DFT-r2SCAN run on CuRu2Zn9 (#123), neutral zinc on the copper site, 48-atom supercell, referenced to the pure elements finished: formation energy = 0.21 eV
PET-OMat-S (machine-learned potential) run on Ca2LaSe3 (#164), neutral lanthanum on the calcium site, 24-atom supercell, referenced to the pure elements finished: formation energy = 0.06 eV